Computed values

MnV(PO4)2(OH)2 (P-1) | r2SCAN+SOC | orbital magnetic moment of manganese with spins along [0.03 1 −0.82] -0.016 μ_B | orbital magnetic moment of vanadium with spins along [0.03 1 −0.82] -0.018 μ_B | orbital magnetic moment of manganese with spins along [−0.52 1 0.62] -0.016 μ_B | orbital magnetic moment of vanadium with spins along [−0.52 1 0.62] -0.019 μ_B